Simulation summary

compound, space group, case, method, G_Hill [GPa], E_Hill [GPa], C11 [GPa], C12 [GPa], C44 [GPa], VRH Poisson's ratio
cubic LiPdCd2, Fm-3m, at 5 GPa, PET-MAD-S 1.6 (machine-learned potential), 21.98, 61.45, 105.3, 97.80, 56.47, 0.398